DFT results

Crystal & Symmetry & Case & Method & Remark & Result & experiment \\
\hline
InSe & R3m & 2D sheet, layer number N = 1 & PBE+D3 & - & ionization energy 6.0 eV & - \\
(110)-oriented GaAs surface & - & 12.2 Å slab & PBE & - & ionization energy 4.9 eV & ionisation energy = 5.4 eV (single crystal, (110) face, cleaved surface, photoelectric yield spectra) \\
ZrNbC2 & R-3m & - & r2SCAN & - & calculated band gap 0.0 eV & - \\
(11-20)-oriented InGaSb2 surface & P3m1 & 6.8 Å slab & PET-OMat-S+D3(BJ) (machine-learned potential) & - & surface energy 0.5 J/m2 & - \\
(11-20)-oriented FeCo2 surface & P-6m2 & 3.7 Å slab & PBEsol & - & net moment 2.1 μB/atom & - \\
GeSi4 & Cm & - & HSE06 & - & calculated widest gap near the Fermi level 1.167 eV; calculated gap between filled and empty levels 1.167 eV & Si0.8Ge0.2 (alloy, amorphous): optical gap = 1.62 eV (film, hydrogenated (a-Si1-xGex:H), glow discharge) \\
W3S5Te & Cm & 2D sheet, 2L & PBE+D3(BJ) & doubtful & electron affinity 3.4 eV & - \\
WMoSi4 & P21/m & - & rSCAN & - & density of states within about 0.4 eV of the Fermi level 0.097 states/eV per atom & - \\